orthorhombic Hf4CN(010) surface (Cmmm), slab thickness = 15.1 Å
functional: LDA
density of states within about 0.2 eV of the Fermi energy: 0.626 states/eV per atom

Ta3WMo (C2/m), (010) surface, 9.1 Å film
functional: vdW-DF2
density of states within about 0.2 eV of the Fermi energy: 0.846 states/eV per atom